DFT results

When diamond (111) with a Cu2As overlayer is calculated with r²SCAN with HSE06 band edges (remark: this method failed its lab check), the Schottky barrier Φn is 4.20 eV and the Schottky barrier Φp is 1.10 eV. When GaN (000-1) with a ScSb overlayer is calculated with r²SCAN with HSE06 band edges (remark: this method failed its lab check), the Schottky barrier Φn is 0.57 eV and the Schottky barrier Φp is 2.58 eV. When orthorhombic Pd3S (110) on top of tetragonal InGaSb2 (112) [zincblende (110)] is calculated with r²SCAN+rVV10 with HSE06 band edges (remark: this method failed a lab check: a barrier's change between two metals on one substrate), the Schottky barrier Φn is 0.25 eV and the Schottky barrier Φp is -0.13 eV. We ran r²SCAN with HSE06 band edges on Mg on Ga2AsSb(001) (remark: this method failed a lab check: a barrier's change between two contacts on one III–V crystal; this method failed a lab check: a barrier's change between two nitrides or other such compounds on Si or Ge) and found that its Schottky barrier Φn is 0.00 eV and its Schottky barrier Φp is 0.41 eV. When the amorphous Ga0.6Y0.4O1.5–SiGe interface is calculated with r²SCAN with hybrid band edges (remark: a learned potential made the glass; this method failed its lab check), the conduction band discontinuity (barrier for electrons) is 0.778 eV and the valence band discontinuity (barrier for holes) is 3.65 eV. We ran r²SCAN with HSE06 band edges on GaSb (001) with a Hf2Cu overlayer (remark: this method failed its lab check) and found that its Schottky barrier Φn is 0.35 eV and its Schottky barrier Φp is 0.18 eV. When W5Si3 on AlN(10-10) is calculated with r²SCAN with HSE06 band edges (remark: this method failed its lab check), the Schottky barrier Φn is 2.52 eV and the Schottky barrier Φp is 3.08 eV. When AlGaAs2 (110) with a Zr3Cu4Si2 overlayer is calculated with r²SCAN with HSE06 band edges (remark: this method failed its lab check), the Schottky barrier Φn is 0.58 eV and the Schottky barrier Φp is 1.15 eV. When CsCl-type HoMg (110) on top of trigonal Te (10-10) is calculated with r²SCAN+rVV10 with HSE06 band edges (remark: this method failed a lab check: a barrier's change between two metals on one substrate; 4f levels left out), the Schottky barrier Φn is 0.45 eV and the Schottky barrier Φp is -0.04 eV. We ran r²SCAN with HSE06 band edges on CdSe (000-1) with a Cr3Si overlayer (remark: this method failed a lab check: a barrier's change between two contacts on one III–V crystal; this method failed a lab check: a barrier's change between two nitrides or other such compounds on Si or Ge) and found that its Schottky barrier Φn is 0.04 eV and its Schottky barrier Φp is 1.37 eV. When the TaN (100)/1L WSSe (S side down) junction is calculated with r²SCAN+rVV10 with HSE06 band edges (remark: this method failed a lab check: a barrier's change between two contacts, against spectra), the Schottky barrier Φn is 0.445 eV and the Schottky barrier Φp is 1.485 eV. When orthorhombic perovskite SrRuO3 (010) on top of monoclinic InGa3N4 (010) [wurtzite (11-20)] is calculated with r²SCAN+rVV10 with HSE06 band edges (remark: this method failed a lab check: a barrier's change between two metals on one substrate), the Schottky barrier Φn is 0.82 eV and the Schottky barrier Φp is 1.37 eV. When Ge (111) with an YB2 overlayer is calculated with r²SCAN with HSE06 band edges (remark: this method failed its lab check), the Schottky barrier Φn is 0.69 eV and the Schottky barrier Φp is -0.03 eV. We ran r²SCAN+rVV10 with HSE06 band edges on TaN (10-10) (P-62m) on top of orthorhombic LaYO3 (110) (remark: this method failed a lab check: a barrier's change between two metals on one substrate) and found that its Schottky barrier Φn is 2.43 eV and its Schottky barrier Φp is 3.93 eV. We ran r²SCAN+rVV10 with HSE06 band edges on Cd(0001) on Pb-ended PbTiO3(100) (tetragonal perovskite structure) and found that its Schottky barrier Φn is 0.97 eV. When the Au (001)/SnO2 (100) interface is calculated with r²SCAN+rVV10 with HSE06 band edges, the Schottky barrier Φn is -0.38 eV. In experiments on Au on SnO2, the Schottky barrier for electrons is 0.98 eV (298 K, photoresponse).